Formula  Case  Functional  Remark  log10 of the uptake rate on TiN(100) over that on SiO<sub>2</sub> at 250 °C  log10 of the uptake rate on TiN(100) over that on SiO<sub>2</sub> at 400 °C  log10 of the uptake rate on TiN(100) over that on SiO<sub>2</sub> at 550 °C
bare TiN(100) versus amorphous SiO<sub>2</sub> with 4.1 OH per nm²  initial uptake of MoCl5 after the inhibitor butylphosphonic acid (100 Pa; a full layer wherever it stays), precursor supplied at 10 Pa  transition-state theory on optB88-vdW//r²SCAN+rVV10 (no better than guessing on published processes)  r2SCAN+rVV10 missed its lab check on sticking probabilities; first steps on ideal surfaces, not a film's selectivity; one patch of a glass that a learned potential made; the slab has a lower form; this approach missed its lab check on selectivity; uptake on SiO2 is rough; uptake on TiN(100) is rough  -51.9  -40.7  -33.6